PET-OMat-S (machine-learned potential) gives Cu₃AsSe₄ [Pm] a lowest optical phonon at the zone centre (negative if imaginary) of 27.85 cm⁻¹. PBEsol gives Al₃Ni₃Si [R-3m] (remark: without LO-TO splitting) a top optical phonon of 423 cm⁻¹. WC predicts that SnGePb4 [Cm] (-3% uniaxial strain along [010], other dimensions held) has a density of states within about 0.2 eV of the Fermi level of 0.211 states/eV per atom. r2SCAN predicts that CdPt₆Sc [P4/mmm] has a density of 17.34 g/cm³, a mean distance to the nearest neighbour of 2.803 Å, a lattice constant a of 3.987 Å, a lattice constant c of 8.000 Å and a mean distance from the Cd site to its 12 nearest neighbours of 2.839 Å. PET-OMat-S (machine-learned potential) predicts that Mn₃Nb₂Ti [P4/mmm] (+1.2% [001] uniaxial strain) has a volume of 14 Å³ per atom. LDA predicts that Au3Sc3S3Te2Se [Cm] has a calculated smallest direct gap of 0.314 eV. EAM (force field) predicts that MoTi [Fd-3m] has a bulk modulus of 158 GPa. PBEsol predicts that Cu₃Co₄ [I4/mmm] (-3% strain along [100], no Poisson relaxation) has a net moment of 0.8 μB per atom. SevenNet-l3i5 (machine-learned potential) predicts that Sn₂RuRhBa [P4/nmm] has an energy of formation of -0.4 eV per atom. PBEsol gives hcp Mg [P6₃/mmc] a mean Fermi velocity of 10.38 10⁵ m/s. SOGGA11 predicts that MoNi3 [Pmmn] (+1.2% biaxial strain in the (010) plane) has a density of states within about 0.2 eV of the Fermi level of 0.767 states/eV per atom. EAM (force field) predicts that Ti2MoCo6Ni3 [R3m] has a volume of 12 Å³ per atom. PBEsol predicts that Ti₂Sc₂O₇ [Fd-3m] (at a pressure of 16 GPa) has a volume of 10 Å³ per atom. HSE06 predicts that TiInCl6 [R-3] has a bulk modulus of 21 GPa. r2SCAN gives AuPd₂Pt [P4/mmm] ((001) in-plane biaxial strain of +3%) a density of states within about 0.2 eV of the Fermi level of 1.344 states/eV per atom, a mean Fermi velocity of 2.823 10⁵ m/s and a mean in-plane stress, positive in tension of 2.995 GPa. r2SCAN+rVV10 gives PdCoIr₂Si₂ [P3m1] ((0001) in-plane biaxial strain of -3%) a volume of 13 Å³ per atom.